Calculated properties

Compound & System & Method & Remark & Result \\
\hline
Mo(CO)6 on the fluorinated β-Ga2O3(010) surface carrying 2.9 terminal and 8.7 bridging F atoms per nm² & intact molecule, surface coverage 0.73 nm^-2 & r²SCAN+rVV10 & the surface is metastable, as it has a lower form & shortest bond from adsorbate O to surface Ga 2.36 Å; largest change in Mo-C bond length on adsorption -0.053 Å; largest change in C-O bond length on adsorption 0.015 Å \\
iPrOH adsorbed on amorphous InGaZnO4 with 6.9 OH per nm² & intact molecule, surface coverage 0.86 nm^-2 & r²SCAN+rVV10 & one small patch, and a learned potential made the glass; the surface is metastable, as it has a lower form & shortest bond from adsorbate O to surface Ga 2.11 Å; shortest hydrogen bond (O-H···O, from the adsorbate's H to the acceptor) 1.65 Å; largest change in O-H bond length on adsorption 0.032 Å; largest change in C-O bond length on adsorption 0.017 Å \\
methyl alcohol adsorbed on a bare (10-10)-oriented GaN substrate & intact molecule, surface coverage 1.01 nm^-2 & r²SCAN+rVV10 & at best metastable, as a reacted form is lower in r2SCAN+rVV10 & shortest bond from adsorbate O to surface Ga 2.04 Å; largest change in C-O bond length on adsorption 0.029 Å; largest change in O-H bond length on adsorption 0.012 Å; largest change in C-H bond length on adsorption -0.006 Å \\